{"compound": "adsorbed CH₃C(CH)NCCH on Co/Si-terminated CoSi(100)", "method": "rev-vdW-DF2", "remark": "this method missed its lab check", "formation energy taking CH₄(g), NH₃(g) and H₂(g) as reference states [eV]": 5.81}